{"compound": "YCoCuSi2", "space_group": "I-4m2", "method": "r2SCAN meta-GGA", "shear elastic modulus [GPa]": 89.0, "Young's modulus (Y) [GPa]": 218, "Poisson's ratio (μ)": 0.22, "mass per unit volume [g/cm3]": 5.83, "incompressibility K [GPa]": 130, "Ranganathan–Ostoja-Starzewski anisotropy index": 0.12}
{"compound": "InCuNiSc", "space_group": "#216", "method": "r2SCAN meta-GGA", "shear elastic modulus [GPa]": 53.0, "Young's modulus (Y) [GPa]": 138, "Poisson's ratio (μ)": 0.31, "mass per unit volume [g/cm3]": 7.51, "incompressibility K [GPa]": 120, "Ranganathan–Ostoja-Starzewski anisotropy index": 0.95}
{"compound": "Cu₃PdLa₃", "space_group": "#44", "method": "r2SCAN meta-GGA", "shear elastic modulus [GPa]": 13.2, "Young's modulus (Y) [GPa]": 36.5, "Poisson's ratio (μ)": 0.39, "mass per unit volume [g/cm3]": 7.09, "incompressibility K [GPa]": 52.5, "Ranganathan–Ostoja-Starzewski anisotropy index": 0.36}
{"compound": "PtIr₃Sc₄", "space_group": "#123", "method": "r2SCAN meta-GGA", "shear elastic modulus [GPa]": 70.0, "Young's modulus (Y) [GPa]": 185, "Poisson's ratio (μ)": 0.32, "mass per unit volume [g/cm3]": 11.7, "incompressibility K [GPa]": 172, "Ranganathan–Ostoja-Starzewski anisotropy index": 0.29}
{"compound": "Ga₈Ag₃", "space_group": "#221", "method": "r2SCAN meta-GGA", "shear elastic modulus [GPa]": 20.4, "Young's modulus (Y) [GPa]": 55.6, "Poisson's ratio (μ)": 0.36, "mass per unit volume [g/cm3]": 6.95, "incompressibility K [GPa]": 67.4, "Ranganathan–Ostoja-Starzewski anisotropy index": 0.87}
{"compound": "ordered PtSe₁.₅S₀.₅", "space_group": "#164", "method": "r2SCAN+rVV10", "shear elastic modulus [GPa]": 31.1, "Young's modulus (Y) [GPa]": 76.2, "Poisson's ratio (μ)": 0.23, "mass per unit volume [g/cm3]": 8.82, "incompressibility K [GPa]": 24.1, "Ranganathan–Ostoja-Starzewski anisotropy index": 6.4}
{"compound": "InCa₂S₄", "space_group": "#2", "method": "r2SCAN meta-GGA", "shear elastic modulus [GPa]": 22.9, "Young's modulus (Y) [GPa]": 57.4, "Poisson's ratio (μ)": 0.25, "mass per unit volume [g/cm3]": 3.24, "incompressibility K [GPa]": 38.4, "Ranganathan–Ostoja-Starzewski anisotropy index": 0.16}
{"compound": "α-Bi₄Rh", "method": "r2SCAN+rVV10", "shear elastic modulus [GPa]": 15.2, "Young's modulus (Y) [GPa]": 41.1, "Poisson's ratio (μ)": 0.35, "mass per unit volume [g/cm3]": 11.1, "incompressibility K [GPa]": 46.4, "Ranganathan–Ostoja-Starzewski anisotropy index": 1.8, "measured": "density = 11.24 g/cm³ (α, pycnometric)"}
{"compound": "Co(VO)₂(PO₄)₂·4H₂O", "space_group": "#2", "method": "r2SCAN+U", "shear elastic modulus [GPa]": 24.9, "Young's modulus (Y) [GPa]": 67.7, "Poisson's ratio (μ)": 0.36, "mass per unit volume [g/cm3]": 2.89, "incompressibility K [GPa]": 79.1, "Ranganathan–Ostoja-Starzewski anisotropy index": 4.5}
{"compound": "Co₃FeTi₂", "space_group": "#166", "method": "r2SCAN meta-GGA", "shear elastic modulus [GPa]": 71.5, "Young's modulus (Y) [GPa]": 187, "Poisson's ratio (μ)": 0.31, "mass per unit volume [g/cm3]": 7.15, "incompressibility K [GPa]": 164, "Ranganathan–Ostoja-Starzewski anisotropy index": 1.0}
{"compound": "Ga₃Cu₂Y₃", "space_group": "#63", "method": "r2SCAN meta-GGA", "shear elastic modulus [GPa]": 49.0, "Young's modulus (Y) [GPa]": 123, "Poisson's ratio (μ)": 0.25, "mass per unit volume [g/cm3]": 6.24, "incompressibility K [GPa]": 82.2, "Ranganathan–Ostoja-Starzewski anisotropy index": 0.11}
{"compound": "ZrSc₂Te₄", "space_group": "#12", "method": "r2SCAN+rVV10", "shear elastic modulus [GPa]": 33.1, "Young's modulus (Y) [GPa]": 82.7, "Poisson's ratio (μ)": 0.25, "mass per unit volume [g/cm3]": 5.82, "incompressibility K [GPa]": 54.5, "Ranganathan–Ostoja-Starzewski anisotropy index": 0.54}
{"compound": "Y₂ON", "space_group": "#15", "method": "r2SCAN meta-GGA", "shear elastic modulus [GPa]": 114, "Young's modulus (Y) [GPa]": 277, "Poisson's ratio (μ)": 0.22, "mass per unit volume [g/cm3]": 6.08, "incompressibility K [GPa]": 165, "Ranganathan–Ostoja-Starzewski anisotropy index": 0.09}
{"compound": "Mg3Pt2Ag", "space_group": "P4/mmm", "method": "r2SCAN meta-GGA", "shear elastic modulus [GPa]": 44.3, "Young's modulus (Y) [GPa]": 116, "Poisson's ratio (μ)": 0.31, "mass per unit volume [g/cm3]": 9.68, "incompressibility K [GPa]": 101, "Ranganathan–Ostoja-Starzewski anisotropy index": 1.9}
{"compound": "Al₂Y₃La", "space_group": "#26", "method": "r2SCAN meta-GGA", "shear elastic modulus [GPa]": 25.4, "Young's modulus (Y) [GPa]": 65.3, "Poisson's ratio (μ)": 0.29, "mass per unit volume [g/cm3]": 4.58, "incompressibility K [GPa]": 50.5, "Ranganathan–Ostoja-Starzewski anisotropy index": 1.1}
{"compound": "Au₄Mg₄Sc₃", "space_group": "#71", "method": "r2SCAN meta-GGA", "shear elastic modulus [GPa]": 30.6, "Young's modulus (Y) [GPa]": 81.7, "Poisson's ratio (μ)": 0.33, "mass per unit volume [g/cm3]": 7.60, "incompressibility K [GPa]": 81.8, "Ranganathan–Ostoja-Starzewski anisotropy index": 0.17}
{"compound": "BiZnO2F", "space_group": "P4mm", "method": "r2SCAN meta-GGA", "shear elastic modulus [GPa]": 30.6, "Young's modulus (Y) [GPa]": 80.1, "Poisson's ratio (μ)": 0.31, "mass per unit volume [g/cm3]": 7.47, "incompressibility K [GPa]": 59.6, "Ranganathan–Ostoja-Starzewski anisotropy index": 2.9}
{"compound": "PdO₂F₂", "space_group": "#2", "method": "r2SCAN+rVV10", "shear elastic modulus [GPa]": 20.5, "Young's modulus (Y) [GPa]": 52.1, "Poisson's ratio (μ)": 0.27, "mass per unit volume [g/cm3]": 4.78, "incompressibility K [GPa]": 32.8, "Ranganathan–Ostoja-Starzewski anisotropy index": 0.99}
{"compound": "RuMnAs₄", "space_group": "#10", "method": "r2SCAN meta-GGA", "shear elastic modulus [GPa]": 81.2, "Young's modulus (Y) [GPa]": 191, "Poisson's ratio (μ)": 0.18, "mass per unit volume [g/cm3]": 7.33, "incompressibility K [GPa]": 94.7, "Ranganathan–Ostoja-Starzewski anisotropy index": 0.75}
{"compound": "SiTe", "space_group": "#36", "method": "r2SCAN+rVV10", "shear elastic modulus [GPa]": 18.6, "Young's modulus (Y) [GPa]": 45.9, "Poisson's ratio (μ)": 0.23, "mass per unit volume [g/cm3]": 4.51, "incompressibility K [GPa]": 23.1, "Ranganathan–Ostoja-Starzewski anisotropy index": 3.4}
{"compound": "GaGe₂Sb", "space_group": "#122", "method": "r2SCAN+rVV10", "shear elastic modulus [GPa]": 40.1, "Young's modulus (Y) [GPa]": 98.4, "Poisson's ratio (μ)": 0.23, "mass per unit volume [g/cm3]": 5.44, "incompressibility K [GPa]": 60.1, "Ranganathan–Ostoja-Starzewski anisotropy index": 0.39}
{"compound": "C₂₀H₁₈I₄N₄O₂", "space_group": "#2", "method": "r2SCAN+rVV10", "shear elastic modulus [GPa]": 8.2, "Young's modulus (Y) [GPa]": 21.2, "Poisson's ratio (μ)": 0.30, "mass per unit volume [g/cm3]": 2.29, "incompressibility K [GPa]": 10.3, "Ranganathan–Ostoja-Starzewski anisotropy index": 13}
{"compound": "ZnIrRhZr", "space_group": "#216", "method": "r2SCAN meta-GGA", "shear elastic modulus [GPa]": 78.3, "Young's modulus (Y) [GPa]": 208, "Poisson's ratio (μ)": 0.33, "mass per unit volume [g/cm3]": 12.1, "incompressibility K [GPa]": 205, "Ranganathan–Ostoja-Starzewski anisotropy index": 0.46}
{"compound": "Ga₂ZnPt", "space_group": "#63", "method": "r2SCAN meta-GGA", "shear elastic modulus [GPa]": 30.5, "Young's modulus (Y) [GPa]": 83.6, "Poisson's ratio (μ)": 0.37, "mass per unit volume [g/cm3]": 10.3, "incompressibility K [GPa]": 96.4, "Ranganathan–Ostoja-Starzewski anisotropy index": 5.5}
{"compound": "Co₃Hf₂Y", "space_group": "#123", "method": "r2SCAN meta-GGA", "shear elastic modulus [GPa]": 73.9, "Young's modulus (Y) [GPa]": 185, "Poisson's ratio (μ)": 0.25, "mass per unit volume [g/cm3]": 10.2, "incompressibility K [GPa]": 125, "Ranganathan–Ostoja-Starzewski anisotropy index": 0.09}
{"compound": "ScZrFe2Si2C", "space_group": "Cm", "method": "r2SCAN meta-GGA", "shear elastic modulus [GPa]": 95.0, "Young's modulus (Y) [GPa]": 229, "Poisson's ratio (μ)": 0.21, "mass per unit volume [g/cm3]": 5.50, "incompressibility K [GPa]": 125, "Ranganathan–Ostoja-Starzewski anisotropy index": 0.55}
{"compound": "AlMn₃Hf₂", "space_group": "#166", "method": "r2SCAN meta-GGA", "shear elastic modulus [GPa]": 88.6, "Young's modulus (Y) [GPa]": 204, "Poisson's ratio (μ)": 0.15, "mass per unit volume [g/cm3]": 9.32, "incompressibility K [GPa]": 96.6, "Ranganathan–Ostoja-Starzewski anisotropy index": 0.05}
{"compound": "Ni₃P₂", "space_group": "#12", "method": "r2SCAN meta-GGA", "shear elastic modulus [GPa]": 69.7, "Young's modulus (Y) [GPa]": 185, "Poisson's ratio (μ)": 0.33, "mass per unit volume [g/cm3]": 6.76, "incompressibility K [GPa]": 171, "Ranganathan–Ostoja-Starzewski anisotropy index": 0.60}
{"compound": "IrCoLaP₂", "space_group": "#119", "method": "r2SCAN meta-GGA", "shear elastic modulus [GPa]": 42.9, "Young's modulus (Y) [GPa]": 115, "Poisson's ratio (μ)": 0.34, "mass per unit volume [g/cm3]": 8.78, "incompressibility K [GPa]": 120, "Ranganathan–Ostoja-Starzewski anisotropy index": 1.3}
{"compound": "Ni6O7", "space_group": "P-1", "method": "r2SCAN+U", "shear elastic modulus [GPa]": 92.6, "Young's modulus (Y) [GPa]": 237, "Poisson's ratio (μ)": 0.28, "mass per unit volume [g/cm3]": 6.22, "incompressibility K [GPa]": 175, "Ranganathan–Ostoja-Starzewski anisotropy index": 0.11}
{"compound": "EuPo", "space_group": "#225", "method": "r2SCAN+rVV10", "shear elastic modulus [GPa]": 23.0, "Young's modulus (Y) [GPa]": 56.2, "Poisson's ratio (μ)": 0.22, "mass per unit volume [g/cm3]": 8.08, "incompressibility K [GPa]": 33.7, "Ranganathan–Ostoja-Starzewski anisotropy index": 1.5}
{"compound": "Sr₆Li₂₃", "space_group": "#225", "method": "r2SCAN meta-GGA", "shear elastic modulus [GPa]": 6.4, "Young's modulus (Y) [GPa]": 16.6, "Poisson's ratio (μ)": 0.29, "mass per unit volume [g/cm3]": 1.37, "incompressibility K [GPa]": 13.3, "Ranganathan–Ostoja-Starzewski anisotropy index": 0.42}